Simulation summary

HfFeIrSn (No. 216) by r²SCAN -> Fermi-level DOS projected onto Hf 5d orbitals (per eV per Hf atom) 0.22, Fermi-level DOS projected onto Fe 3d orbitals (per eV per Fe atom) 0.77, Fermi-level DOS projected onto Ir 5d orbitals (per eV per Ir atom) 0.23, Fermi-level DOS projected onto Sn 5s orbitals (per eV per Sn atom) 0.016, Fermi-level DOS projected onto Sn 5p orbitals (per eV per Sn atom) 0.12
Ni₆RhPt₅ (No. 71) by r²SCAN -> formation energy per atom -0.11 eV atom⁻¹
PtS₂ (No. 14) by r²SCAN+rVV10 shifted to the HSE06 gap -> calculated absorption threshold measured from the band-gap energy 0.19 eV, photon energy hν at the 10 per micron onset of direct absorption 3.03 eV, direct contribution to the absorption coefficient at 589 nm 0.00 per μm, ideal solar conversion efficiency of a 0.5 micron thick PV cell without phonon-assisted absorption 9.9 %
weberite Na₂NiFeF₇ by HSE06 -> maximum magnitude of the atomic-sphere moment μ(Fe) 4.12 μB, maximum magnitude of the atomic-sphere moment μ(Ni) 1.74 μB [experiment: ordered moment = 5 μB (weberite, for Fe), ordered moment = 2.2 μB (weberite, for Ni)]